Simulation summary

Formula  Space group  Case  Functional  Remark  Result
(0001) hexagonal CaZn₂ surface  P6₃/mmc  slab: large  RPBE  relaxed again to a volume 9% larger than its try's  RPBE ΔE_ads(*Cl) -2.59 eV
(101̄0) hexagonal FeWN₂ surface  P6₃/mmc  -  r2SCAN  -  surface energy σ 2.6 J/m²
CaZrPd2  Fm-3m  -  r2SCAN  -  bulk modulus 105 GPa
(112̄3) rhombohedral ErTi₂Fe₉ surface  R3̄m  -  r2SCAN  -  surface energy σ 2.4 J/m²
La6Ir3Zn  P21/m  (20-1) surface  r2SCAN  -  surface energy σ 0.5 J/m²
(101̄0) trigonal LiCu₂S₂ surface  P3̄m1  -  r2SCAN  -  surface energy σ 0.4 J/m²
orthorhombic Ca₃Pd₃In  Cmcm  -  r2SCAN  -  bulk modulus 60 GPa
orthorhombic ThRh₂In₂  Cmc2₁  neutral thorium vacancy defect  r2SCAN  -  net moment change per monovacancy (ΔM_vac) 0.00 Bohr magnetons
Cu5Ge2  Cmcm  interstitial F  r2SCAN  with the framework broken  binding energy Eb of one inserted F atom 1.46 eV
Cu31P  Pm-3m  no spin  r2SCAN  -  E_form 0.0 eV/atom
orthorhombic SiS  Cmc2₁  -  r²SCAN+D4  -  energy of exfoliation 13.2 meV/Å^2
Bi2MgTe4  R-3m  -  HSE06  -  calculated band gap 1.2 eV
Ta4WGeB2  I4/mcm  -  r2SCAN  -  total magnetic moment per atom 0.0 Bohr magnetons per atom
(0001) D019 MoRh₃ surface  P6₃/mmc  -  r2SCAN  on (0001), with the saddle 0.20 eV below the gas  dissociative adsorption barrier of gas-phase H₂O (r2SCAN) 0.00 eV
tetragonal BeZnGe₂Sb₄  I4̄2m  -  HSE06  -  total magnetic moment per atom 0.0 Bohr magnetons per atom
tetragonal Ag₂CuPTe₄  I4̄  -  HSE06  -  calculated band gap 0.5 eV
AgCu8B8C31N32  Cm  -  r²SCANh  the magnetic order is undecided  highest magnetic moment on any atom 1.06 Bohr magnetons; magnetization 0.01 T
cubic Zr₆PtGa  Pm3̄  -  r2SCAN  the magnetic order is undecided  total magnetic moment per atom 0.1 Bohr magnetons per atom
(021) monoclinic ZrTa₁₁Si₂₄ surface  C2  -  r2SCAN  -  surface energy σ 2.2 J/m²
(100) triclinic Y₆Bi₁₇CrO₃₆ surface  P1  -  r2SCAN  -  surface energy σ 0.6 J/m²
tetragonal ZrZnAl₂  P4/mmm  -  r2SCAN  -  total magnetic moment per atom 0.0 Bohr magnetons per atom
tetragonal FeNi₃Be₂  P4/mmm  -  r2SCAN  -  crystal density 7.27 g/cm³; E_hull (compound itself excluded from the hull) 12 meV atom⁻¹; E_coh 4.70 eV/atom; total density of states (TDOS) at EF 0.33 per eV per atom
monoclinic Pr₃RuSi₃  C2/m  -  r2SCAN  4f moments left out  total magnetic moment per atom 0.0 Bohr magnetons per atom
hexagonal FeAs  P6₃/mmc  -  r2SCAN  another defect is cheaper  minimum anti-site pair energy 2.96 eV